D023 ZrAl3, point defect Hg_Al (site 3 of 3), doped with 8.33% mercury
functional: DFT-r2SCAN
density of states within about 0.4 eV of the Fermi level: 0.279 states/eV per atom

HfPt2S5Te (Cm)
functional: optB88-vdW
remark: doubtful
density of states within about 0.4 eV of the Fermi level: 0.186 states/eV per atom